Calculated properties

(-111)-oriented monoclinic HfO₂ after surface hydroxylation (2.3 × 10¹⁴ terminal and 2.3 × 10¹⁴ bridging OH groups/cm²), surface Hf atom (bonded to 6 O, and to O of the adsorbate; 1.8 Å below the adsorbate-free surface's top heavy atom) beside intact adsorbed tBuCOOH, adsorption density 0.76 nm⁻² by r²SCAN+rVV10 (remark: at best metastable, as a reacted form is lower) → minimum bond distance r_min(Hf–O) 2.08 angstrom, max. Hf-O bond distance 2.26 angstrom, Hf–O bond length to the adsorbate 2.21 angstrom